r2SCAN on HSE06 geometries predicts that substitutional Cu on the Hf site (CuHf) in zircon-type HfSiO4 (charge +1, spin 2, about C1 symmetry, nucleus: Hf with 8 O at 2.07 to 2.28 Å, 3.88 Å from the atom with the most spin) (remark: hardly checked against measurements for such a metal; a lower, rearranged state exists; the isotropic part lacks core polarization) has a ¹⁷⁷Hf Fermi contact hyperfine interaction of -4.49 MHz and a dipolar ¹⁷⁷Hf hyperfine coupling constant T (A∥ = a_iso + 2T) of -0.18 MHz.
PBEsol on HSE06 geometries predicts that a C–Zn defect pair (CO–ZnGa) in monoclinic Ga2O3 (charge 0, spin 1/2, on the Ga site with 4 O at a mean 1.84 Å and the O site with 3 Ga at a mean 1.87 Å, about C1 symmetry, nucleus: Ga with 4 O at 1.80 to 2.00 Å, 2.8 Å from the atom with the most spin) has a C_Q(⁶⁹Ga) of 48.0 MHz and a spin density integrated over the atom's Voronoi cell of 0.015 electrons.
PBEsol at r2SCAN's lattice gives an O–H defect pair (O_P–H_i) in zincblende GaP (space group No. 216) (0 charge state, C_3v configuration) (remark: the cell may be too small) a H–Ga bond length at the defect (64-site supercell, single k-point) of 1.549 angstrom and an O–H bond length at the defect (64-site supercell, single k-point) of 1.921 angstrom.
RPBE on r2SCAN geometries predicts that the recoil ejection of HfF5 from the surface of rearranged form of amorphous HfO2 with F, then modified (O replaced by 2 F: 3.3 per nm²) (kick along the outward surface normal applied to HfF5 as a unit, bridging ligands included, 1 Hf-O, 1 Hf-F and 4 F-Hf surface bonds, Hf 2.21 Å beneath the topmost atom, 1.19 nm² supercell, T = 0 K) (remark: not checked against measurements; a learned potential made the glass) has a rigid separation energy of neutral HfF5 from the surface (no atoms relaxed) of 11.24 eV.
HSE06 gives Si_C near the nitrided SiO2/4H-SiC(11-20) heterointerface (on the 4H-SiC side, 3.8 Å from interface 2, site with 4 Si nearest neighbors) (remark: one site in one model; this method missed its lab check) a 29Si isotropic hyperfine interaction at the main spin-bearing atom, charge state +1 of -6.7 MHz.
r2SCAN molecular dynamics gives the recoil ejection of H from the surface of Ge(100)-(2×1), with one SH and one H on each dimer, and every SH on the same side of the row (kick along the outward normal to the H atom, which has 1 H-S bond to the surface and is outermost, 1.28 nm² cell at 0 K, one trajectory after a recoil of 4.562 eV) a m(H) within the atomic spheres at t = 1.86 fs of 0.00 μB, a m(H) within the atomic spheres at t = 3.95 fs of 0.00 μB, a m(H) within the atomic spheres at t = 6.58 fs of 0.22 μB, a m(H) within the atomic spheres at t = 11.15 fs of 0.33 μB and a m(H) within the atomic spheres at t = 18.01 fs of 0.37 μB.
ωB97M-V/C-PCM//B3LYP-D4 gives the aqueous cleavage of the Si-O bond of Si(OH)2-O in the ring Si(OH)2O(SiH2O)2 (a cluster model of strained SiO2) by OH⁻ with N(CH3)4⁺ (3 additional explicit water molecules, 1 M preassociated etchant, associative pathway) (remark: this method missed its lab check) an activation free energy at 25 °C (largest rise from the reactants or any earlier minimum) of 57.6 kJ/mol and a base-10 logarithm of the per-bond Eyring rate in s⁻¹ at 25 °C and a pre-associated etchant concentration of 1 mol L⁻¹ of 2.7.
optB86b-vdW on r2SCAN geometries gives substitutional Cr on the Ru site (CrRu) in RuAl (space group No. 221) (chemical potentials bounded by the elemental phases or spontaneous vacancy formation, competing compounds not considered) (remark: not checked against measurements) a dissolution energy of Cr from bulk Cr (Ru-rich) of 1.03 eV and a dissolution energy of Cr from bulk Cr (Al-rich) of -0.23 eV.
r2SCAN+rVV10//rev-vdW-DF2 gives the dissociation step *Al(CH3)3Cl → *Al(CH3)2Cl + *CH3 on the (100) facet of Rh (remark: the same calculation in rev-vdW-DF2 missed its lab check; further bonds break past the saddle) a reaction barrier measured from the adsorbed reactant of 0.12 eV.
ωB97M-V/SMD//B3LYP-D4 gives the intermediate in the aqueous cleavage of the B-O bond of B(OH)F-OSi(OH)3 (a cluster model of borosilicate glass) by OH⁻ with N(CH3)4⁺ (3 further explicit waters, etchant at 1 mol/L, its parts already together, associative path; at this point: adduct) a B-O Wiberg bond order (bond to the leaving group) of 0.78, an IAO partial charge of the central B of 0.93 e and an IAO-derived partial atomic charge on the O being displaced of -0.91 e.
rev-vdW-DF2//r2SCAN+rVV10 predicts that the removal of one surface atom as H2O(g) on fluorinated anatase TiO2(001), with 4.7 terminal F per nm², after adsorbing 4.7 HF per nm² (1.28 nm² cell) (remark: not checked against measurements; a rebuilt layer, which a real surface needn't reach; an upper bound) has a lowest removal energy found among the sites, with any ligands supplied by the surface of 1.16 eV.
LAK on r2SCAN geometries predicts that a Ga atom (bonded to 4 O; 3.74 Å from the defect) at an O vacancy (charge 0; the missing O was bonded to 3 In and 1 Ga; nearest metals In at 1.8 Å, In at 2.0 Å, Ga at 2.1 Å, In at 2.7 Å and Ga at 3.7 Å) in amorphous In-Ga oxide (In:Ga = 3:1) (remark: such values missed their lab check; a learned potential made the glass; it may ionize in a larger cell) has a nuclear quadrupole coupling constant C_Q of ⁷¹Ga of 22.7 MHz.
LAK on r2SCAN geometries gives an O atom (bonded to 1 In, 1 Ga and 2 Zn; 2.85 Å from the defect) at interstitial H (charge +1; as a hydroxyl; nearest metals Ga at 2.4 Å, Zn at 2.6 Å, Ga at 2.7 Å, Ga at 3.3 Å and In at 3.4 Å) in amorphous phase of In-Ga-Zn-O with 1:2:1 cation stoichiometry (remark: such values missed their lab check; a learned potential made the glass) a nuclear quadrupole coupling constant C_Q of ¹⁷O of 2.78 MHz.
CCSD(T)//ωB97X-D3(BJ) predicts that the gas-phase dissociative ionization e⁻ + AlMe(NMe2) → AlMe + NMe2⁺ (rearranged) + 2 e⁻ (remark: not checked against measurements) has a thermodynamic threshold energy at 0 K of 8.13 eV.
r2SCAN predicts that an O atom (bonded to 1 In and 3 Zn; 2.48 Å from the defect) at an O vacancy (charge 0; the missing O was bonded to 1 In and 3 Zn; nearest metals Zn at 1.6 Å, In at 1.6 Å, Zn at 2.2 Å, Zn at 2.8 Å and In at 3.3 Å) in a-In-Zn-O (cation ratio In:Zn = 1:2) (remark: such values missed their lab check; a learned potential made the glass; it may ionize in a larger cell) has a nuclear quadrupole coupling constant C_Q of ¹⁷O of 2.70 MHz and an electric field gradient asymmetry parameter of 0.16.
r2SCAN+rVV10 on rescaled r2SCAN geometries predicts that Ti3SiC2 (space group No. 194) has a formation energy per atom of -0.98 eV per atom.
r2SCAN gives SiO2 (space group No. 136) (rutile-type, tension parallel to [100] (other stress components fully relaxed)) (remark: past the first instability in r2SCAN) an E_strain at tensile strain ε = 12.5% of 107.1 meV atom⁻¹, an E_strain at tensile strain ε = 15% of 145.6 meV atom⁻¹, an E_strain at tensile strain ε = 17.5% of 186.2 meV atom⁻¹, an E_strain at tensile strain ε = 20% of 227.6 meV atom⁻¹, an E_strain at tensile strain ε = 22.5% of 268.6 meV atom⁻¹ and an E_strain at tensile strain ε = 25% of 308.6 meV atom⁻¹.
r2SCAN + transition-state theory gives interstitial H in amorphous Ga-Zn-O with an Ga/Zn atomic ratio of 1/5 (150-atom cell, configuration 7) (remark: a learned potential made the glass; the activation energy is too high, to judge by measurements) a log10 of the effective defect diffusivity in cm²/s at 200 °C, Fermi level at the conduction band minimum, including trapping at charge -1 of -13.9, a log10 of the effective defect diffusivity in cm²/s at 300 °C, Fermi level at the conduction band minimum, including trapping at charge -1 of -11.7 and a log10 of the effective defect diffusivity in cm²/s at 400 °C, Fermi level at the conduction band minimum, including trapping at charge -1 of -10.1.
LAK with a full core hole on r2SCAN geometries gives an O atom (neighbours Ga at 1.84 Å (which has 4 O), In at 2.07 Å (5 O), In at 2.15 Å (5 O)) in amorphous InGaZnO4 of low density (5.53 g/cm³) (defect-free, quenched sample 6, 1 eV broadening, energy scale calibrated to ZnO's measured peak) (remark: not checked against measurements; a learned potential made the glass) a X-ray absorption cross-section σ at O K-edge peak 1 of 3 of 0.87 Mb, a cross section at the 2nd of 3 maxima in the O K-edge NEXAFS of 0.75 Mb and a peak absorption cross section σ_peak at the oxygen K edge (3rd peak out of 3) of 0.44 Mb.
r2SCAN gives substitutional Bi on the Mo site (BiMo) in Mo2C (space group No. 60) (chemical potentials bounded by the elemental phases or spontaneous vacancy formation, competing compounds not considered) (remark: not checked against measurements) a dissolution energy of Bi from bulk Bi (Mo-rich) of 5.42 eV and a dissolution energy of Bi from bulk Bi (C-rich) of 5.17 eV.
optB88-vdW//rev-vdW-DF2 predicts that the reaction AlH(CH3)2* → AlH(CH3)* + CH3* on Al/Ir-terminated IrAl(110) precovered with 15.6 Ir per nm² (1.02 nm² cell) (remark: this method puts whole depositions too far uphill; a bond is so stretched that an adsorbate may be little more than its pieces; a pose with a barely broken bond is lower; an adsorbed state may be short-lived; it may split as it lands) has a surface reaction energy ΔE, each adsorbate in its own cell of -0.77 eV.
r2SCAN+rVV10//rev-vdW-DF2 predicts that Al(CH3)2(Cp)* ⟶ Al(CH3)2* + (Cp)* on Al/Rh-terminated RhAl (110) (remark: the same calculation in rev-vdW-DF2 missed its lab check; an adsorbate's ring lies on the surface, and has nearly left its metal; only an estimate, as no saddle converged) has a reaction barrier measured from the adsorbed reactant of 0.44 eV.
PBE0-D3(BJ)//ωB97X-D3(BJ) predicts that the product complex of the gas-phase ligand exchange NbHF4 + AlH3 → NbH2F3 + AlH2F (singlet) (remark: not checked against measurements) has an enthalpy relative to the separated reactants at 298 K of -164.8 kJ/mol.
harmonic transition-state theory on RPBE//rev-vdW-DF2 gives C2H6* dissociation to 2 CH3* on the Si termination of Mo5Si3(110) a log10 of the backward rate constant in site⁻¹ s⁻¹ at 300 °C and unit coverages of -4.8 and a log₁₀ of the surface reaction probability per collision from the gas phase at 300 °C of -23.5.
r2SCAN gives a Ga atom (neighbours O at 1.79, 1.88, 1.89 and 2.00 Å; nearest metal Ga at 3.01 Å) in amorphous In-Ga oxide (In:Ga = 1:5) (defect-free, quenched sample 4) (remark: not checked against measurements; a learned potential made the glass) a Ga 1s binding energy shift in the initial-state approximation, relative to the Ga mean in the pristine film of 0.04 eV.
r2SCAN gives an O atom (bonded to 1 In and 2 Ga; 2.52 Å from the defect) at an O vacancy holding one H (charge -1; as H on metal; the missing O was bonded to 1 In and 2 Ga; nearest metals In at 1.7 Å, Ga at 1.9 Å, Ga at 1.9 Å, Ga at 3.2 Å and Ga at 3.6 Å) in amorphous In-Ga-Zn oxide (In:Ga:Zn = 1:4:1) (remark: not checked against measurements; a learned potential made the glass; metals trap two of the electrons, and in HSE06 such forms are almost never as stable as charge +1; without the cell's charged background, about 0.2 eV higher per unit of positive charge; with the core hole its sign may differ) an O 1s binding energy shift in the initial-state approximation, relative to the O mean in the pristine film of -0.07 eV and a defect-induced initial-state shift in the O 1s binding energy of the same atom of -0.46 eV.
r2SCAN-D4//ωB97X-D3(BJ) predicts that the gas-phase dissociative ionization e⁻ + SbH2(OSiMe3) → SbH2 + OSiMe3⁺ (rearranged) + 2 e⁻ (remark: not checked against measurements) has a thermodynamic threshold energy at 0 K of 9.34 eV.
PBEsol predicts that the band of the wag of NH2 bonded to Ga (2 modes per cell) at the reacting site before the step N-H* + SiMe3(NMe2) → N-SiMe3* + HNMe2 on (NH2 + H)/GaN(10-10) at full coverage (one NH2 atop each surface Ga, one H atop each surface N) (1.0 nm² per periodic cell) (remark: not checked against measurements) has an integrated IR absorption intensity per cell, polarised along the surface normal of 10 km/mol.
r2SCAN+rVV10 predicts that bare tetragonal SrTiO3(001), TiO2-ended, after 7.4 O per nm² were each replaced by 2 Cl (1.21 nm² slab cell) (remark: a rebuilt layer, which a real surface needn't reach) has a mean Bader charge before modification of surface Ti bonded to 1 Cl of the added atoms of 2.31 e, a q_Ti from Bader analysis, averaged over surface Ti with 1 bonded added Cl, after modification of 2.28 e, a mean Ti–O back-bond length before modification, for back bonds that stay intact, surface Ti bonded to 1 of the added Cl of 1.931 angstrom and an average backbond length to O after the modification for surface Ti bound to 1 of the added Cl (intact backbonds only) of 1.906 angstrom.
transition-state theory on rev-vdW-DF2//r2SCAN+rVV10 gives the reaction O-H* + SnEt4 → O-SnEt3* + C2H6 (first ligand exchange) on hydroxylated rutile-SnO2(110) carrying 4.7 terminal OH nm⁻² and 4.7 bridging OH nm⁻² (in-plane supercell area 1.29 nm²) (remark: r2SCAN+rVV10 missed its lab check on barriers; other bonds change too; sensitive to the slab's thickness) a log₁₀ of the first-order rate constant for reaction from the adsorbed state, in s⁻¹, at 100 °C of 0.4, a log₁₀ of the first-order rate constant for reaction from the adsorbed state, in s⁻¹, at 200 °C of 3.0, a log₁₀ of the first-order rate constant for reaction from the adsorbed state, in s⁻¹, at 300 °C of 4.7 and a log₁₀ of the first-order rate constant for reaction from the adsorbed state, in s⁻¹, at 400 °C of 5.9.
rev-vdW-DF2 with HSE06 band edges predicts that Cd on Hf's site in HfZrO4 (space group P21) (an ordered alloy, with the pure elements as reservoirs) (remark: not checked against measurements) has an energy of defect formation with the Fermi level at the gap centre of 7.42 eV and a ground-state defect charge for E_F − E_V = E_g/2 of -2 e.
optB88-vdW//rev-vdW-DF2 gives the reaction Mo(PhEt)2* → Mo(PhEt)* + PhEt* on Mo(111) (PhEt: ethylbenzene) (remark: the same calculation in rev-vdW-DF2 missed its lab check) an apparent activation energy relative to the gas-phase reactant of -2.50 eV.